formula & functional & remark & result & lab value \\
\hline
rhombohedral calcium carbonate (10-14)/orthorhombic indium oxyfluoride (100) heterointerface & r2SCAN+rVV10 with HSE06 band edges & - & VBO (CaCO₃ relative to InOF) 1.31 eV; CBO (CaCO₃ relative to InOF) 5.30 eV & - \\
tetragonal bismuth oxychloride (001)/orthorhombic silver sulfate (011) heterointerface & r2SCAN+rVV10 with HSE06 band edges & - & VBO (BiOCl relative to Ag₂SO₄) -1.64 eV; CBO (BiOCl relative to Ag₂SO₄) -1.44 eV & - \\
Fm-3m K2Se(110) on Fm-3m BaO(100), fit 2 & r2SCAN+rVV10 with HSE06 band edges & - & VBO (K₂Se relative to BaO) 0.0844 eV; CBO (K₂Se relative to BaO) -0.182 eV & - \\
tetragonal hafnium oxide (001)/cubic strontium titanate (100) heterointerface & r2SCAN+rVV10 with HSE06 band edges & - & VBO (HfO₂ relative to SrTiO₃) -1.01 eV; CBO (HfO₂ relative to SrTiO₃) 1.96 eV & - \\
trigonal neodymium oxysulfide (0001)/rhombohedral alumina(0001) heterointerface & r2SCAN+rVV10 with HSE06 band edges & 4f levels left out & VBO (Nd₂O₂S relative to Al₂O₃) 1.49 eV; CBO (Nd₂O₂S relative to Al₂O₃) -2.81 eV & - \\
trigonal silica(10-10)/hexagonal gallium nitride (10-10) heterointerface & r2SCAN+rVV10 with HSE06 band edges & - & VBO (SiO₂ relative to GaN) -1.56 eV; CBO (SiO₂ relative to GaN) 3.10 eV & the interface of GaN with SiO2: valence band offset 2 eV (GaN's edge is the higher, plasma oxidation of Si, XPS); the interface of GaN with SiO2 (amorphous): conduction band offset 3.6 eV (in size, film) \\
P-3m1 MgCl2(0001) on P42/mnm SnO2(100) & r2SCAN+rVV10 with HSE06 band edges & - & VBO (MgCl₂ relative to SnO₂) 0.0309 eV; CBO (MgCl₂ relative to SnO₂) 4.18 eV & - \\
cubic indium phosphide (110)/tetragonal barium calcium tungstate (112) heterointerface & r2SCAN+rVV10 with HSE06 band edges & - & VBO (InP relative to Ba₂CaWO₆) 2.73 eV; CBO (InP relative to Ba₂CaWO₆) -0.134 eV & - \\
orthorhombic CaPtO₃(110)/cubic germanium telluride (110) heterointerface & r2SCAN+rVV10 with HSE06 band edges & - & VBO (CaPtO₃ relative to GeTe) -1.22 eV; CBO (CaPtO₃ relative to GeTe) 1.61 eV & - \\
Fm-3m Cs2PbCl6(111) on Fm-3m CaF2(111) & r2SCAN+rVV10 with HSE06 band edges & - & VBO (Cs₂PbCl₆ relative to CaF₂) 1.52 eV; CBO (Cs₂PbCl₆ relative to CaF₂) -5.55 eV & - \\
orthorhombic molybdenum trioxide (100)/cubic beryllium carbide (111) heterointerface & r2SCAN+rVV10 with HSE06 band edges & - & VBO (MoO₃ relative to Be₂C) -3.20 eV; CBO (MoO₃ relative to Be₂C) -1.90 eV & - \\
orthorhombic silver copper sulfide (010)/cubic zinc selenide (100) heterointerface & r2SCAN+rVV10 with HSE06 band edges & - & VBO (AgCuS relative to ZnSe) 1.55 eV; CBO (AgCuS relative to ZnSe) 0.333 eV & - \\
cubic lanthanum zirconate (110)/cubic cuprous oxide (110) heterointerface & r2SCAN+rVV10 with HSE06 band edges & - & VBO (La₂Zr₂O₇ relative to Cu₂O) -2.30 eV; CBO (La₂Zr₂O₇ relative to Cu₂O) 1.29 eV & - \\
cubic aluminum arsenide (111)B/orthorhombic Ag₂BaSnSe₄(010) heterointerface, fit 2 & r2SCAN+rVV10 with HSE06 band edges & - & VBO (AlAs relative to Ag₂BaSnSe₄) -1.38 eV; CBO (AlAs relative to Ag₂BaSnSe₄) -0.276 eV & - \\
Pnma YCuS2(100) on R-3m KLaS2(10-14) & r2SCAN+rVV10 with HSE06 band edges & - & VBO (YCuS₂ relative to KLaS₂) 0.298 eV; CBO (YCuS₂ relative to KLaS₂) -0.496 eV & - \\
cubic silicon(111)/cubic ceria(111) heterointerface & r2SCAN+rVV10 with HSE06 band edges & - & VBO (Si relative to CeO₂) 1.77 eV; CBO (Si relative to CeO₂) -0.590 eV & - \\
rhombohedral RbSmSe₂(10-11)/orthorhombic antimony selenide (101) heterointerface & r2SCAN+rVV10 with HSE06 band edges & 4f levels left out & VBO (RbSmSe₂ relative to Sb₂Se₃) -0.150 eV; CBO (RbSmSe₂ relative to Sb₂Se₃) 1.02 eV & - \\
orthorhombic cesium peroxide (011)/tetragonal copper gallium sulfide (101) heterointerface & r2SCAN+rVV10 with HSE06 band edges & - & VBO (CsO relative to CuGaS₂) 1.45 eV; CBO (CsO relative to CuGaS₂) 2.50 eV & - \\
trigonal Ho₂O₂Se(0001)/trigonal tin diselenide (0001) heterointerface & r2SCAN+rVV10 with HSE06 band edges & 4f levels left out & VBO (Ho₂O₂Se relative to SnSe₂) 1.10 eV; CBO (Ho₂O₂Se relative to SnSe₂) 2.79 eV & - \\
cubic lutetium oxide (100)/tetragonal zinc thiogallate (100) heterointerface & r2SCAN+rVV10 with HSE06 band edges & - & VBO (Lu₂O₃ relative to ZnGa₂S₄) -1.08 eV; CBO (Lu₂O₃ relative to ZnGa₂S₄) 1.06 eV & - \\
Fm-3m PbS(100) on P4/nmm LaSF(001), fit 2 & r2SCAN+rVV10 with HSE06 band edges & - & VBO (PbS relative to LaSF) 2.11 eV; CBO (PbS relative to LaSF) 0.200 eV & - \\
hexagonal gallium(II) sulfide (0001)/cubic zirconia(111) heterointerface, fit 2 & r2SCAN+rVV10 with HSE06 band edges & - & VBO (GaS relative to ZrO₂) 1.83 eV; CBO (GaS relative to ZrO₂) -0.887 eV & - \\
cubic zinc selenide (111)B/rhombohedral indium monoselenide (0001) heterointerface, fit 2 & r2SCAN+rVV10 with HSE06 band edges & - & VBO (ZnSe relative to InSe) 0.379 eV; CBO (ZnSe relative to InSe) 1.60 eV & - \\
rhombohedral RbHoSe₂(0001)/cubic gallium arsenide (111)B heterointerface & r2SCAN+rVV10 with HSE06 band edges & 4f levels left out & VBO (RbHoSe₂ relative to GaAs) 0.00770 eV; CBO (RbHoSe₂ relative to GaAs) 1.27 eV & - \\
R-3m NiBr2(0001) on Pmn21 Cu2MgSiS4(010) & r2SCAN+rVV10 with HSE06 band edges & - & VBO (NiBr₂ relative to Cu₂MgSiS₄) -1.26 eV; CBO (NiBr₂ relative to Cu₂MgSiS₄) -1.09 eV & - \\
P-3m1 MgO2H2(0001) on Fm-3m Li2Te(111), fit 2 & r2SCAN+rVV10 with HSE06 band edges & - & VBO (MgO₂H₂ relative to Li₂Te) -3.31 eV; CBO (MgO₂H₂ relative to Li₂Te) 0.314 eV & - \\
P41212 SiO2(101) on R-3c Cr2O3(0001) & r2SCAN+rVV10 with HSE06 band edges & - & VBO (SiO₂ relative to Cr₂O₃) -2.10 eV; CBO (SiO₂ relative to Cr₂O₃) 0.910 eV & - \\
cubic thulium oxide (110)/monoclinic hafnium trisulfide (001) heterointerface & r2SCAN+rVV10 with HSE06 band edges & 4f levels left out & VBO (Tm₂O₃ relative to HfS₃) 0.558 eV; CBO (Tm₂O₃ relative to HfS₃) 4.27 eV & - \\
cubic barium fluoride (111)/monoclinic bismuth vanadate (010) heterointerface & r2SCAN+rVV10 with HSE06 band edges & - & VBO (BaF₂ relative to BiVO₄) -2.49 eV; CBO (BaF₂ relative to BiVO₄) 3.20 eV & - \\
orthorhombic calcium titanate (100)/cubic aluminum antimonide (110) heterointerface & r2SCAN+rVV10 with HSE06 band edges & - & VBO (CaTiO₃ relative to AlSb) -3.09 eV; CBO (CaTiO₃ relative to AlSb) -0.717 eV & - \\
cubic lutetium oxide (100)/monoclinic tantalum oxynitride (100) heterointerface & r2SCAN+rVV10 with HSE06 band edges & - & VBO (Lu₂O₃ relative to TaON) -0.158 eV; CBO (Lu₂O₃ relative to TaON) 2.48 eV & - \\
C2/m MnPS3(001) on P-3m1 SrMg2As2(0001) & r2SCAN+rVV10 with HSE06 band edges & - & VBO (MnPS₃ relative to SrMg₂As₂) -2.38 eV; CBO (MnPS₃ relative to SrMg₂As₂) -1.25 eV & - \\